Computed values

## MgMn3Se2Te2 in P3m1
HSE06 results
maximum spin magnetic moment on a single atom: 4.565 μB

## RaPtCl6 in R-3m
r²SCAN results
median optical excitation energy: 6.225 eV